{"compound": "Al1 As1 B2 P1 Sb1", "space_group": "Cm", "method": "DFT (r2SCAN)", "formation energy from the elements [eV/atom]": 0.0}
{"compound": "N4 Nb1 Ta2 Zr1", "space_group": "Pmm2", "method": "DFT-PBEsol", "formation energy from the elements [eV/atom]": -1.4}
{"compound": "Al1 Cu1 Ni1 Zr1", "space_group": "P-3m1", "method": "SCAN", "remark": "doubtful: it includes the strain energy of another functional's geometry", "formation energy from the elements [eV/atom]": -0.6}
{"compound": "CaAl2Te4", "space_group": "I422", "method": "SCAN", "remark": "doubtful: it includes the strain energy of another functional's geometry", "formation energy from the elements [eV/atom]": -0.9}
{"compound": "Cd1 Cu2 Zn4", "space_group": "I4/mmm", "method": "PET-OMAD-S (machine-learned potential)", "formation energy from the elements [eV/atom]": 0.0}
{"compound": "Ca4SeTe3", "space_group": "R3m", "method": "DFT-PBEsol", "formation energy from the elements [eV/atom]": -1.4}
{"compound": "LaZn4In", "space_group": "Cmmm", "method": "r2SCAN+SOC", "formation energy from the elements [eV/atom]": -0.4}
{"compound": "Br2 F1 La1", "space_group": "P63/mmc", "method": "rVV10", "formation energy from the elements [eV/atom]": -3.0}